First-principles data

Compound & Case & Method & Remark & ¹⁷O quadrupolar coupling constant C_Q [MHz] \\
\hline
low-density a-InGaZnO$_4$ (ρ = 4.75 g/cm³) & O atom (bonded to 1 In and 2 Ga; 3.92 Å from the defect) at an O vacancy holding one H (charge -1; as H on metal; the missing O was bonded to 2 In and 1 Zn; nearest metals In at 1.4 Å, In at 2.4 Å, Zn at 2.6 Å, Ga at 3.1 Å and In at 3.7 Å) & HSE06 on r²SCAN geometries & such values missed their lab check; a learned potential made the glass; metals trap two of the electrons, and in HSE06 such forms are almost never as stable as charge +1 & 5.71 \\